In the lab, TiO2 (P42/mnm) shows a band gap of 3.0 eV (rutile, direct). Within LDA, rutile TiO2 (P42/mnm) is found to have a theoretical band gap of 1.89 eV. Ba3BPO7 (P6_3mc) was studied in HSE06@PBE, where its theoretical band gap equals 5.11 eV. Ga2SeS (P3m1) (-3% biaxial strain in the (0001) plane) was studied in HSE06@PBE, where its theoretical band gap equals 2.24 eV. Ge2SeTe (R-3m) was studied in mBJ, where its theoretical band gap equals 0.47 eV. Y2InN3 (P-3m1) was studied in GW (G0W0 from PBEsol), where its theoretical band gap equals 2.01 eV. Within HSE06@PBE, K2LaLuTe4 (C2/m) is found to have a theoretical band gap of 1.99 eV. Bi2O2S (I4/mmm) (fixed Bi2O2Se cell) was studied in GGA-PBE, where its theoretical band gap equals 0.79 eV. Within HSE06@PBE, Ga4Al2P3Sb3 (P-4m2) (-1.2% [110] uniaxial strain) is found to have a theoretical band gap of 0.84 eV. Ba2SeS (P4/mmm) (ε_biax = +2.4% in the (001) plane) was studied in GW (G0W0 from LDA), where its theoretical band gap equals 3.18 eV. gamma-NaFeO2 (relaxed from P41212) was studied in GGA-PBEsol (remark: not the ground state; doubtful), where its theoretical band gap equals 0.18 eV. When CdAg (Pm-3m) is measured, the band gap is 0 eV (metallic, no gap). Within r2SCAN+rVV10, CdAg (Pm-3m) is found to have a theoretical band gap of 0.00 eV. Within LAK, Mo2S2SeTe (P3m1) is found to have a theoretical band gap of 0.32 eV. Measurements on LaGa2 (P6/mmm) find a band gap of 0 eV (a metal, no gap). Within r²SCAN, LaGa2 (Imma) is found to have a theoretical band gap of 0.00 eV. Within HSE, GeCr2SiTe6 (R3) is found to have a theoretical band gap of 0.80 eV. W2V2Se3Te5 (P3m1) (moments aligned ferromagnetically) was studied in LDA, where its theoretical band gap equals 0.00 eV. Within r²SCAN, alpha-NaOH (Cmcm) (started as P21/m) is found to have a theoretical band gap of 3.72 eV. Within SCAN, Ga2NAs (P3m1) is found to have a theoretical band gap of 0.00 eV. Within HSE06@PBE, GaC2N (P222_1) is found to have a theoretical band gap of 1.73 eV. Within GGA-PBE, WMn (Cmmm) (shear strain of +1.12% between the [100] and [001] directions) is found to have a theoretical band gap of 0.00 eV. Experimentally, unstrained ZnTe (sphalerite, F-43m) has a band gap of 2.25 eV (at Γ). Within HSE06@PBE, ZnTe (P6_3mc) (+2% biaxial strain in (0001), no Poisson relaxation) is found to have a theoretical band gap of 1.93 eV. Within vdW-DF2, LiCuS2 (Pnnm) is found to have a theoretical band gap of 0.45 eV. Hf3SnO8 (P4/mmm) was studied in GW (G0W0 from PBE), where its theoretical band gap equals 2.71 eV. Within HSEsol, GaTaS2Se2 (Pm) is found to have a theoretical band gap of 0.48 eV. Within r2SCAN+SOC, orthorhombic ZnSnN2 (Pna2_1) is found to have a theoretical band gap of 0.53 eV.